Simulation summary

When interstitial H near the interface of amorphous ZrO2 on amorphous Al2O3 (1.7 Å into the amorphous Al2O3 from interface 1, bonded to 1 O at charge +1, bonded to 1 Al at charge -1) is calculated with hybrid DFT (HSE06) (remark: one site in one model; a metastable level; the H stays a proton, with its electrons on the stack's own atoms; this method missed its lab check; includes rebonding), the vertical level above valence band of amorphous ZrO2 (charge -1 to 0) is 0.11 eV, the relaxation energy after the vertical transition (charge -1 to 0) is 2.92 eV and the mass-weighted displacement ΔQ between the charge states (0/-1) is 14.4 amu^½ Å.